DFT results

rev-vdW-DF2 predicts that PtSSe(S-Pt-Se)/ZrS$_2$, halfway between AbC AbC and AbC BcA, PtSSe on top and its atoms listed from the bottom (sites lettered from the bottom, anions in capitals, strained to a common lattice) (remark: not checked against measurements; sensitive to the choice of valence shells) has a total energy relative to the AbC AbC-stacked bilayer of 38.26 meV per unit cell and an interlayer distance between facing atomic planes of 2.992 Å.
HSE06-D3(BJ) on r²SCAN+rVV10 geometries gives a bilayer of SnSSe (Se-Sn-S from the bottom) on HfSe$_2$ in AbC CaB stacking (sites lettered from the bottom, anions in capitals, strained to a common lattice) (remark: not checked against measurements; sensitive to the layer spacing, which this method didn't relax) a total energy relative to the AbC AbC-stacked bilayer of 128.42 meV per unit cell.
DFT-LDA gives a parallel bilayer of MgCl2 in AbC BcA stacking (sites lettered from the bottom, anions in capitals) (remark: not checked against measurements) a total energy relative to the AbC AbC-stacked bilayer of 0.07 meV per unit cell, an interlayer distance between facing atomic planes of 2.981 Å, a rigid-layer shear (C) mode frequency of 20.1 cm^-1 and an interlayer breathing mode frequency in the rigid-layer approximation of 43.8 cm^-1.
rev-vdW-DF2 gives a bilayer of PtSSe (Se-Pt-S from the bottom) on PtSSe (S-Pt-Se from the bottom) midway between AbC AbC and AbC BcA stacking (sites lettered from the bottom, anions in capitals) (remark: not checked against measurements; sensitive to the choice of valence shells) a total energy relative to the AbC AbC-stacked bilayer of 29.67 meV per unit cell and an interlayer distance between facing atomic planes of 3.151 Å.
r²SCAN+rVV10 gives a bilayer of HfSSe (S-Hf-Se from the bottom) on HfS2 with its upper layer shifted 5/6 of the cell's long diagonal from AbC CaB stacking (sites lettered from the bottom, anions in capitals, strained to a common lattice, AbC AbC is at 1/3) (remark: not checked against measurements) a total energy relative to the AbC AbC-stacked bilayer of 50.06 meV per unit cell, an interlayer distance between facing atomic planes of 3.385 Å and an electrostatic potential of the top vacuum region relative to the bottom one of -34.8 mV.
optB86b-vdW gives ZrSSe(Se-Zr-S)/PtSe$_2$, halfway between AbC AbC and AbC BcA, ZrSSe on top and its atoms listed from the bottom (sites lettered from the bottom, anions in capitals, strained to a common lattice) (remark: not checked against measurements; sensitive to the choice of valence shells) a total energy relative to the AbC AbC-stacked bilayer of 37.75 meV per unit cell and an interlayer distance between facing atomic planes of 3.108 Å.
HSE06-D3(BJ) on r²SCAN+rVV10 geometries predicts that a bilayer of PtSSe (Se-Pt-S from the bottom) on HfS2 midway between AbC AbC and AbC BcA stacking (sites lettered from the bottom, anions in capitals, strained to a common lattice) (remark: not checked against measurements; sensitive to the layer spacing, which this method didn't relax) has a total energy relative to the AbC AbC-stacked bilayer of 37.30 meV per unit cell.
r²SCAN+rVV10 gives parallel bilayer of ZnBr$_2$ in the CdI$_2$ structure on PtSe$_2$, stacking AbC–BcA (sites lettered from the bottom, anions in capitals, strained to a common lattice) (remark: not checked against measurements) a total energy relative to the AbC AbC-stacked bilayer of -4.49 meV per unit cell, an interlayer distance between facing atomic planes of 3.236 Å, an electrostatic potential of the top vacuum region relative to the bottom one of 153.3 mV, a rigid-layer shear (C) mode frequency of 13.9 cm^-1, an interlayer breathing mode frequency in the rigid-layer approximation of 26.7 cm^-1 and an electron transfer from the bottom layer to the top layer of -3.97 ×10¹² cm⁻².
r²SCAN+rVV10 gives a bilayer of BiTeCl (Cl-Bi-Te from the bottom) on BiTeCl (Te-Bi-Cl from the bottom) with its upper layer shifted 1/6 of the cell's long diagonal from AbC CaB stacking (sites lettered from the bottom, anions in capitals, AbC AbC is at 1/3) (remark: not checked against measurements) a total energy relative to the AbC AbC-stacked bilayer of 58.00 meV per unit cell and an interlayer distance between facing atomic planes of 3.286 Å.
r²SCAN+rVV10 gives a parallel bilayer of CdI2-type ZnBr2 with its upper layer shifted 5/6 of the cell's long diagonal from AbC CaB stacking (sites lettered from the bottom, anions in capitals, AbC AbC is at 1/3) (remark: not checked against measurements) a total energy relative to the AbC AbC-stacked bilayer of 33.19 meV per unit cell and an interlayer distance between facing atomic planes of 3.620 Å.
r²SCAN+rVV10 gives a parallel bilayer of CdBr2 with its upper layer shifted 5/12 of the cell's long diagonal from AbC CaB stacking (sites lettered from the bottom, anions in capitals, AbC AbC is at 1/3) (remark: not checked against measurements) a total energy relative to the AbC AbC-stacked bilayer of 7.72 meV per unit cell and an interlayer distance between facing atomic planes of 3.256 Å.
r²SCAN+rVV10 gives a bilayer of SnSSe (Se-Sn-S from the bottom) on SnSSe (S-Sn-Se from the bottom) with its upper layer shifted 5/6 of the cell's long diagonal from AbC CaB stacking (sites lettered from the bottom, anions in capitals, AbC AbC is at 1/3) (remark: not checked against measurements) a total energy relative to the AbC AbC-stacked bilayer of 50.54 meV per unit cell and an interlayer distance between facing atomic planes of 3.613 Å.